DFT results

According to DFT (r2SCAN), polar o-ZrO$_{2}$ with 6.25% of the cations replaced by Sc and 1.56% of the O sites left vacant as compensation ((111) film at +1% biaxial strain, one quasi-random Zr30Sc2O63 cell, single domain, axis 1 the long one and 3 along the polarization as counted from fluorite) (remark: not checked against measurements) has an e$_{33}$ of -1.15 C/m2, an e$_{31}$ of -2.06 C/m2, an e$_{32}$ of -1.81 C/m2, an e$_{15}$ of -0.32 C/m2 and an e$_{24}$ of 0.73 C/m2. According to DFT-PBEsol, polar o-HfO$_{2}$ with 6.25% of the cations replaced by Er and 1.56% of the O sites left vacant as compensation ((001) film at +2% biaxial strain, one quasi-random Hf30Er2O63 cell, single domain, axis 1 the long one and 3 along the polarization as counted from fluorite) (remark: not checked against measurements) has an e$_{33}$ of -1.88 C/m2, an e$_{31}$ of -2.65 C/m2, an e$_{32}$ of -1.67 C/m2, an e$_{15}$ of -0.53 C/m2 and an e$_{24}$ of 0.44 C/m2. At the r2SCAN+rVV10 level, Be-substituted wurtzite Al$_{0.75}$Sc$_{0.25}$N, 12.5% on cation sites, with 4.17% of N sites vacant to compensate (stress-free, one quasi-random Al30Sc12Be6N46 cell, single domain) (remark: not checked against measurements; functionals disagree widely) shows an e$_{33}$ of 1.83 C/m2. According to r2SCAN+rVV10, polar o-ZrO$_{2}$ with 3.12% of the cations replaced by Ba and 1.56% of the O sites left vacant as compensation ((111) film at -2% biaxial strain, one quasi-random Zr31BaO63 cell, single domain, axis 1 the long one and 3 along the polarization as counted from fluorite) (remark: not checked against measurements) has an e$_{33}$ of -2.35 C/m2, an e$_{31}$ of -1.34 C/m2, an e$_{32}$ of -2.33 C/m2, an e$_{15}$ of -0.17 C/m2 and an e$_{24}$ of 0.67 C/m2. At the DFT (LDA) level, Al/Nb co-substituted Pca2₁ ZrO$_{2}$ (Al on 12.5% of cation sites, Nb on 12.5% of cation sites) (stress-free, one quasi-random Zr24Al4Nb4O64 cell, single domain, axis 1 the long one and 3 along the polarization as counted from fluorite) (remark: not checked against measurements) shows an e$_{33}$ of -1.71 C/m2, an e$_{31}$ of -2.22 C/m2, an e$_{32}$ of -1.90 C/m2, an e$_{15}$ of -0.22 C/m2 and an e$_{24}$ of 1.18 C/m2. According to DFT (LDA), wurtzite-type AlN with calcium substituted on 8.33% and zirconium on 8.33% of the cation sites ((0001) film at -3% biaxial strain, one quasi-random Al40Ca4Zr4N48 cell, single domain) (remark: not checked against measurements) has an e$_{33}$ of 1.19 C/m2, an e$_{31}$ of -0.81 C/m2, an e$_{15}$ of -0.66 C/m2 and a piezoelectric stress constant e$_{31}$,f of a clamped thin film of -1.25 C/m2. According to DFT (r2SCAN), La,Al-codoped polar orthorhombic (Pca2_1) ZrO$_{2}$ with La on 6.25% and Al on 6.25% of the cation sites and compensating vacancies on 3.12% of the O sites (stress-free, one quasi-random Zr28La2Al2O62 cell, single domain, axis 1 the long one and 3 along the polarization as counted from fluorite) (remark: not checked against measurements; the polar phase is strongly distorted) has an e$_{33}$ of -1.39 C/m2, an e$_{31}$ of 0.22 C/m2, an e$_{32}$ of -2.64 C/m2, an e$_{15}$ of 0.02 C/m2 and an e$_{24}$ of 1.12 C/m2. At the r2SCAN+rVV10 level, Si-substituted Pca2₁ ZrO$_{2}$, 6.25% of cation sites ((001) film at -3% biaxial strain, one quasi-random Zr30Si2O64 cell, single domain, axis 1 the long one and 3 along the polarization as counted from fluorite) (remark: not checked against measurements; functionals disagree widely) shows an e$_{33}$ of 0.01 C/m2.